First-principles data

amorphous Ga-Zn-O with Ga:Zn = 1:2, O atom (bonded to 1 Ga and 3 Zn; 3.59 Å from the defect) at interstitial H (charge -1; as H on metal; nearest metals Ga at 1.5 Å, Ga at 2.6 Å, Zn at 2.9 Å, Zn at 3.0 Å and Ga at 3.1 Å) by LAK on r2SCAN geometries (remark: such values missed their lab check; a learned potential made the glass; usually not the lowest form at this charge; includes a lasting rearrangement of the glass) => NQCC C_Q for ¹⁷O -2.44 MHz
glassy Ga2O3, O atom (bonded to 3 Ga at 1.86 to 1.93 Å) (the 2nd highest in coupling of 3 such), defect-free, quenched sample 5 by HSE06 on r2SCAN geometries (remark: such values missed their lab check; a learned potential made the glass) => NQCC C_Q for ¹⁷O 5.61 MHz
amorphous Ga-Zn-O with Ga:Zn = 2:1, O atom (neighbours Ga at 1.89 Å (which has 4 O), Ga at 1.95 Å (5 O), Zn at 2.08 Å (4 O), Ga at 2.09 Å (4 O); 3.67 Å from the defect) at an O vacancy holding two H (charge 0; as two H on metals; the missing O was bonded to 2 Ga and 2 Zn; nearest metals Zn at 1.7 Å, Ga at 2.0 Å, Ga at 2.2 Å, Zn at 2.4 Å and Zn at 3.5 Å) by HSE06 on r2SCAN geometries (remark: such values missed their lab check; a learned potential made the glass) => NQCC C_Q for ¹⁷O 2.81 MHz, ηQ 0.70
amorphous In-Zn-O with In:Zn = 1:2, O atom (bonded to 2 In and 2 Zn at 1.99 to 2.18 Å), defect-free, quenched sample 6 by HSE06 on r2SCAN geometries (remark: such values missed their lab check; a learned potential made the glass) => NQCC C_Q for ¹⁷O 2.96 MHz
amorphous In-Zn oxide (In:Zn = 2:1), O atom (bonded to 2 In and 2 Zn; 3.42 Å from the defect) at interstitial H (charge +1; as a hydroxyl; nearest metals Zn at 2.4 Å, In at 2.8 Å, In at 2.8 Å, In at 2.9 Å and In at 3.2 Å) by LAK on r2SCAN geometries (remark: such values missed their lab check; a learned potential made the glass) => NQCC C_Q for ¹⁷O -1.92 MHz
non-crystalline In–Ga–Zn oxide with [In]:[Ga]:[Zn] = 3:2:1, O atom (bonded to 1 In and 2 Ga; 2.49 Å from the defect) at an O vacancy holding two H (charge 0; as two H on metals; the missing O was bonded to 1 In, 1 Ga and 1 Zn; nearest metals Ga at 1.8 Å, Zn at 1.9 Å, In at 2.2 Å, Ga at 3.2 Å and Ga at 3.5 Å) by r2SCAN (remark: such values missed their lab check; a learned potential made the glass) => NQCC C_Q for ¹⁷O 5.88 MHz, ηQ 0.58
non-crystalline In–Ga–Zn oxide with [In]:[Ga]:[Zn] = 2:3:1, O atom (bonded to 3 In; 2.86 Å from the defect) at an O vacancy holding one H (charge +1; as H on metal; the missing O was bonded to 2 In, 1 Ga and 1 Zn; nearest metals Ga at 2.1 Å, In at 2.2 Å, Zn at 2.3 Å, In at 2.9 Å and Ga at 3.5 Å) by HSE06 on r2SCAN geometries (remark: such values missed their lab check; a learned potential made the glass) => NQCC C_Q for ¹⁷O 5.21 MHz
amorphous Ga-Zn oxide (Ga:Zn = 5:1), O atom (bonded to 3 Ga at 1.86 to 1.87 Å), defect-free, quenched sample 8 by HSE06 on r2SCAN geometries (remark: such values missed their lab check; a learned potential made the glass) => NQCC C_Q for ¹⁷O 5.44 MHz
amorphous In-Ga-O with In:Ga = 1:2, O atom (bonded to 2 In and 1 Ga; 3.98 Å from the defect) at an O vacancy holding one H (charge +1; as H on metal; the missing O was bonded to 2 In and 2 Ga; nearest metals Ga at 1.9 Å, In at 2.1 Å, In at 2.3 Å, Ga at 2.5 Å and Ga at 3.7 Å) by HSE06 on r2SCAN geometries (remark: such values missed their lab check; a learned potential made the glass; the structure isn't a minimum in HSE06) => NQCC C_Q for ¹⁷O 5.92 MHz
amorphous In-Ga-O with In:Ga = 1:5, O atom (bonded to 1 In and 2 Ga; 3.89 Å from the defect) at interstitial H (charge -1; as a hydroxyl; nearest metals Ga at 2.6 Å, Ga at 2.7 Å, Ga at 2.8 Å, Ga at 2.9 Å and Ga at 3.0 Å) by HSE06 on r2SCAN geometries (remark: such values missed their lab check; a learned potential made the glass; metals trap two of the electrons, and in HSE06 such forms are almost never as stable as charge +1; includes a lasting rearrangement of the glass) => NQCC C_Q for ¹⁷O 5.94 MHz
amorphous In-Ga-O with In:Ga = 2:1, O atom (bonded to 2 In and 1 Ga; 2.86 Å from the defect) at interstitial H (charge +1; as a hydroxyl; nearest metals Ga at 2.4 Å, In at 2.6 Å, Ga at 2.8 Å, Ga at 2.9 Å and In at 3.0 Å) by LAK on r2SCAN geometries (remark: such values missed their lab check; a learned potential made the glass) => NQCC C_Q for ¹⁷O 4.54 MHz
amorphous In-Zn-O with In:Zn = 5:1, O atom (bonded to 3 In and 1 Zn; 2.58 Å from the defect) at an O vacancy holding one H (charge +1; as H on metal; the missing O was bonded to 3 In and 1 Zn; nearest metals In at 1.8 Å, In at 2.0 Å, Zn at 2.2 Å, In at 2.4 Å and In at 3.4 Å) by HSE06 on r2SCAN geometries (remark: such values missed their lab check; a learned potential made the glass; includes a lasting rearrangement of the glass) => NQCC C_Q for ¹⁷O 3.16 MHz
amorphous In-Ga oxide (In:Ga = 1:1), O atom (bonded to 2 In and 1 Ga; 3.73 Å from the defect) at interstitial H (charge +1; as a hydroxyl; nearest metals Ga at 2.4 Å, Ga at 2.5 Å, Ga at 2.5 Å, Ga at 2.6 Å and In at 3.2 Å) by r2SCAN (remark: such values missed their lab check; a learned potential made the glass) => NQCC C_Q for ¹⁷O 5.49 MHz, ηQ 0.76
non-crystalline In–Ga–Zn oxide with [In]:[Ga]:[Zn] = 1:2:1, O atom (bonded to 2 Ga and 1 Zn; to 3 Ga and 1 Zn without the defect; 1.68 Å from the defect) at an O vacancy with two H 2.2 and 4.7 Å away (charge +2; as one H on metal and a hydroxyl; the missing O was bonded to 2 In, 1 Ga and 1 Zn; the metals nearest to the vacant site are Zn at 2.0 Å, Ga at 2.1 Å, In at 2.5 Å, In at 2.9 Å and Ga at 3.2 Å) by r2SCAN (remark: such values missed their lab check; a learned potential made the glass) => NQCC C_Q for ¹⁷O 5.86 MHz, ηQ 0.65
amorphous Ga-Zn-O with Ga:Zn = 1:5, O atom (bonded to 1 Ga and 3 Zn; to 1 Ga and 2 Zn without the defect; 3.87 Å from the defect) at an O vacancy (charge 0; the missing O was bonded to 1 Ga and 3 Zn; nearest metals Ga at 1.6 Å, Zn at 1.7 Å, Zn at 2.6 Å, Zn at 2.8 Å and Ga at 3.2 Å) by r2SCAN (remark: such values missed their lab check; a learned potential made the glass) => NQCC C_Q for ¹⁷O 4.49 MHz, ηQ 0.35
amorphous Ga-Zn-O with Ga:Zn = 1:1, O atom (bonded to 1 Ga and 2 Zn; to 2 Ga and 2 Zn without the defect; 1.90 Å from the defect) at an O vacancy (charge +2; the missing O was bonded to 2 Ga and 1 Zn; nearest metals Ga at 1.9 Å, Zn at 2.0 Å, Ga at 2.7 Å, Ga at 3.3 Å and Zn at 3.4 Å) by LAK on r2SCAN geometries (remark: such values missed their lab check; a learned potential made the glass) => NQCC C_Q for ¹⁷O 2.63 MHz
non-crystalline In–Ga–Zn oxide with [In]:[Ga]:[Zn] = 3:1:1, O atom (bonded to 1 In and 3 Ga; 2.57 Å from the defect) at an O vacancy holding two H (charge +2; as one H on metal and a hydroxyl; the missing O was bonded to 1 In and 2 Ga; nearest metals Ga at 1.9 Å, Ga at 2.2 Å, In at 2.8 Å, In at 3.4 Å and In at 3.5 Å) by r2SCAN (remark: such values missed their lab check; a learned potential made the glass) => NQCC C_Q for ¹⁷O 2.19 MHz, ηQ 0.16
non-crystalline In–Ga–Zn oxide with [In]:[Ga]:[Zn] = 5:1:6, O atom (bonded to 2 In, 1 Ga and 1 Zn; 2.84 Å from the defect) at an O vacancy with one H 3.2 Å away (charge -1; as H on metal; the missing O was bonded to 1 In, 1 Ga and 1 Zn; the metals nearest to the vacant site are In at 1.7 Å, In at 2.0 Å, In at 2.3 Å, Zn at 2.3 Å and Zn at 3.7 Å) by r2SCAN (remark: such values missed their lab check; a learned potential made the glass; the structure isn't a minimum in HSE06; metals trap two of the electrons, and in HSE06 such forms are almost never as stable as charge +1) => NQCC C_Q for ¹⁷O 3.23 MHz, ηQ 0.43